PBEsol predicts that Hf2PdN (space group P63/mmc, No. 194) (remark: without LO-TO splitting) has a highest phonon wavenumber at q = 0 (without LO–TO splitting) of 523 cm⁻¹.